formula  case  method  remark  E_frag (2 + 2 atoms, fragments adsorbed) [eV]
Cu_4 on clean Ge(100)-p(2×2) with buckled dimers  minimum-energy configuration found, non-reacted with the surface  DFT-PBEsol  the same calculation in r2SCAN+rVV10 missed its lab check; may include a change of the surface itself; an atom lies within the surface; includes a change of depth between the clusters  -0.78